DFT results

r2SCAN+rVV10 run on RbBi4Se7 [C2/m] finished: shear elastic modulus = 15 GPa, modulus of elasticity in tension = 37 GPa
PBEsol run on Zr2GaSb3 [#115] finished: shear elastic modulus = 71 GPa, modulus of elasticity in tension = 172 GPa